## AlVSeS3 in P3m1
r2SCAN+rVV10 results
crystal density: 3.65 g/cm³
ΔE vs. competing phases: 176 meV/atom
cohesive energy (E_coh): 4.31 eV atom⁻¹
density of states at the Fermi energy: 0.35 per eV per atom

## tetragonal HoVO₄ (holmium vanadate) in P4/nbm
r²SCAN results
crystal density: 6.75 g/cm³
ΔE vs. competing phases: 76 meV/atom

## monoclinic BiMg₂Se₃F in P2₁/m
r2SCAN+rVV10 results
crystal density: 5.54 g/cm³
ΔE vs. competing phases: 59 meV/atom
cohesive energy (E_coh): 3.73 eV atom⁻¹

## tetragonal Au₂GeMoO₆ in P4/nmm
r²SCAN results
crystal density: 7.09 g/cm³
ΔE vs. competing phases: 272 meV/atom
cohesive energy (E_coh): 4.47 eV atom⁻¹

## Li2CuAs in F-43m
r²SCAN results
crystal density: 4.84 g/cm³
ΔE vs. competing phases: 48 meV/atom
cohesive energy (E_coh): 3.02 eV atom⁻¹

## LuZrO3F in P21
r²SCAN results
crystal density: 7.66 g/cm³
ΔE vs. competing phases: 42 meV/atom
cohesive energy (E_coh): 7.14 eV atom⁻¹

## BiTiSiO5 in P-1
r2SCAN+U+rVV10 results
crystal density: 5.96 g/cm³
ΔE vs. competing phases: 99 meV/atom

## NiBe2 in Fd-3m
r²SCAN results
crystal density: 5.12 g/cm³
ΔE vs. competing phases: 53 meV/atom
cohesive energy (E_coh): 4.38 eV atom⁻¹
density of states at the Fermi energy: 0.61 per eV per atom

## tetragonal YBeBO₄ in I4̄
r²SCAN results
crystal density: 4.28 g/cm³
ΔE vs. competing phases: 122 meV/atom
cohesive energy (E_coh): 6.78 eV atom⁻¹

## orthorhombic Bi₂SnS₅ in Pbam
r2SCAN+rVV10 results
crystal density: 6.36 g/cm³
ΔE vs. competing phases: 57 meV/atom
cohesive energy (E_coh): 3.41 eV atom⁻¹

## Cu2Sb-type manganese aluminum germanide in P4/nmm
r²SCAN results
crystal density: 5.76 g/cm³
cohesive energy (E_coh): 3.76 eV atom⁻¹
density of states at the Fermi energy: 0.306 per eV per atom
expt.: density 5.65 g/cm³ (tetragonal)

## rhombohedral MoAgSbS in R3m
r2SCAN+rVV10 results
crystal density: 7.55 g/cm³
cohesive energy (E_coh): 3.97 eV atom⁻¹

## tetragonal Sn₃As₄ in I4̄2m, non-spin-polarized
r2SCAN+rVV10 results
crystal density: 5.65 g/cm³
cohesive energy (E_coh): 3.30 eV atom⁻¹

## monoclinic CrTeI in P2₁/m
r2SCAN+rVV10 results
crystal density: 5.72 g/cm³
ΔE vs. competing phases: -5 meV/atom
cohesive energy (E_coh): 3.11 eV atom⁻¹

## monoclinic Ba₇Ir₆O₁₉ in C2/m
r²SCAN results
crystal density: 8.65 g/cm³
ΔE vs. competing phases: 1 meV/atom
cohesive energy (E_coh): 5.37 eV atom⁻¹

## monoclinic AlMo₃N₅ in P2/c
r²SCAN results
crystal density: 6.99 g/cm³
ΔE vs. competing phases: 16 meV/atom
cohesive energy (E_coh): 5.72 eV atom⁻¹
density of states at the Fermi energy: 0.07 per eV per atom

## monoclinic BiMnO₃ (bismuth manganese trioxide) in P2₁/m
r2SCAN+U results
crystal density: 7.60 g/cm³
ΔE vs. competing phases: 11 meV/atom
expt.: BiMnO3 (perovskite): density 8.43 g/cm³ (from unit-cell volume)

## tetragonal Sc₄CS₃ in I4/mmm
r²SCAN results
crystal density: 3.59 g/cm³
ΔE vs. competing phases: 75 meV/atom
density of states at the Fermi energy: 0.36 per eV per atom

## rhombohedral Y₂GaP₃ in R3m
r2SCAN+rVV10 results
crystal density: 4.20 g/cm³
ΔE vs. competing phases: 234 meV/atom
cohesive energy (E_coh): 4.92 eV atom⁻¹

## orthorhombic GaS₂ in Aea2
r2SCAN+rVV10 results
crystal density: 3.35 g/cm³
ΔE vs. competing phases: 91 meV/atom
cohesive energy (E_coh): 3.65 eV atom⁻¹

## triclinic Ir₂Zn₃Sn₅ in P1
r²SCAN results
crystal density: 8.84 g/cm³
ΔE vs. competing phases: 161 meV/atom
cohesive energy (E_coh): 3.55 eV atom⁻¹
density of states at the Fermi energy: 0.36 per eV per atom

## monoclinic Na₂Mg₃Pb₂ in P2₁/m
r²SCAN results
crystal density: 4.88 g/cm³
cohesive energy (E_coh): 2.04 eV atom⁻¹
density of states at the Fermi energy: 0.073 per eV per atom

## NbVC2 in R-3m
r²SCAN results
crystal density: 6.88 g/cm³
ΔE vs. competing phases: 84 meV/atom
cohesive energy (E_coh): 7.12 eV atom⁻¹
density of states at the Fermi energy: 0.39 per eV per atom

## triclinic CuMoS₂ in P1̄
r2SCAN+rVV10 results
crystal density: 5.92 g/cm³
ΔE vs. competing phases: 96 meV/atom
cohesive energy (E_coh): 4.72 eV atom⁻¹